DFT results

PET-OMat-S (machine-learned potential) run on chalcopyrite copper gallium telluride, +3% uniaxial strain along [100], other dimensions held finished: lowest optical phonon at the zone centre (negative if imaginary) = 54.68 cm⁻¹
HSE06 run on Rh₂Ga₂Sn in P3̄m1 finished: lowest optical phonon at the zone centre (negative if imaginary) = 99.54 cm⁻¹
PET-MAD-S 1.6 (machine-learned potential) run on Y₂SSe₂ in C2/m finished: lowest optical phonon at the zone centre (negative if imaginary) = 76.51 cm⁻¹, mean lattice thermal conductivity at 300 K = 3.601 W/(m K), mean lattice thermal conductivity at 300 K with a single isotope of each element = 3.640 W/(m K)
PBEsol run on NiGe in P213, on the lattice of NiSi finished: lowest optical phonon at the zone centre (negative if imaginary) = 106.4 cm⁻¹
PBEsol run on MoW₂AlN₄ in P3m1 finished: lowest optical phonon at the zone centre (negative if imaginary) = 47.68 cm⁻¹
PBEsol run on Cs₂Ac₂SeS₃ in Pm, -0.8% uniaxial strain along [100] finished: lowest optical phonon at the zone centre (negative if imaginary) = 40.87 cm⁻¹, mean electronic relative permittivity = 4.768, long-wavelength refractive index (mean over directions) = 2.183
PET-OMat-S+D3(BJ) (machine-learned potential) run on Ga₃Al₂PAs₄ in R3m, -0.8% uniaxial strain along [11-20] finished: lowest optical phonon at the zone centre (negative if imaginary) = 43.28 cm⁻¹
rVV10 run on LiH₂I in P2₁/m finished: lowest optical phonon at the zone centre (negative if imaginary) = -114.5 cm⁻¹
PBEsol run on CdZn₂In₂O₆ in R3m, at 5 GPa finished: lowest optical phonon at the zone centre (negative if imaginary) = 36.42 cm⁻¹
PBEsol run on Cd₃Hg₂S₅ in R3m finished: lowest optical phonon at the zone centre (negative if imaginary) = 21.88 cm⁻¹
PET-MAD-S 1.6 (machine-learned potential) run on Ca₃Y in Pm3̄m finished: lowest optical phonon at the zone centre (negative if imaginary) = 117.6 cm⁻¹
HISS run on Li₂RaSiSe₄ in I4̄2m finished: lowest optical phonon at the zone centre (negative if imaginary) = 58.60 cm⁻¹